First-principles data

According to rev-vdW-DF2, SiHCl3 adsorbed on Ni/Si-terminated NiSi(111) precovered with 1.9 acac per nm² (1.54 nm² cell, acac: acetylacetonate) (remark: this method missed its lab check on clean surfaces; the clean surface's cell may differ in width) has a change in adsorption energy from the clean surface (positive if weaker) of -0.08 eV.
According to rev-vdW-DF2, MoH2Cp2 adsorbed on Mo(110) precovered with 1.1 (Cp) per nm² (lateral cell area: 1.75 nm²) (remark: this method missed its lab check on clean surfaces; an adsorbate's ring lies on the surface, and has nearly left its metal; it may split as it lands; an adsorbed state may be short-lived) has a change in adsorption energy from the clean surface (positive if weaker) of 0.31 eV.
According to RPBE//rev-vdW-DF2, AlH3(N(CH3)3) adsorbed on Rh(111) precovered with 1.9 acac per nm² (1.57 nm² cell, acac: acetylacetonate) (remark: the same calculation in rev-vdW-DF2 missed its lab check on clean surfaces; it may split as it lands; the clean surface's cell may differ in width) has a change in adsorption energy from the clean surface (positive if weaker) of 0.78 eV.
According to r2SCAN+rVV10//rev-vdW-DF2, SiH<sub>2</sub>Cl<sub>2</sub>_ad on the mixed Co–Si termination of CoSi(100) already covered by Si adatoms at an areal density of 13.7 nm⁻² (lateral cell area: 1.17 nm²) (remark: the same calculation in rev-vdW-DF2 missed its lab check on clean surfaces; an adsorbed state may be short-lived; it may split as it lands; the slab's lower magnetic state isn't used; it binds differently on the clean surface) has a change in adsorption energy from the clean surface (positive if weaker) of 1.46 eV.